First-principles data

Crystal; Case; Method; Remark; Smallest bond length d(C–Si) [angstrom]; Longest C–Si bond [angstrom]; d(C–O_ads) [angstrom]
Si-terminated (0001) surface of 4H-SiC with one hydrogen atom adsorbed on each terminal Si; "surface C atom (bonded to 3 Si, and to O of the adsorbate; 0.5 Å below the adsorbate-free surface's top heavy atom) beside adsorbed atomic O, θ = 1.02 nm⁻²"; r2SCAN+rVV10; "at best metastable, as a reacted form is lower; a bond of the surface opens"; 1.86; 1.96; 1.48